When an O vacancy with 2 La in place of 2 Hf beside it near the interface of orthorhombic HfO2(100) on amorphous SiO2 (0.7 Å into the orthorhombic HfO2 from interface 1) is calculated with HSE06 (remark: one site in one model; includes a wider rearrangement of the stack; this method missed its lab check), the ε(0/-2) − E_VBM (orthorhombic HfO2) is 5.44 eV.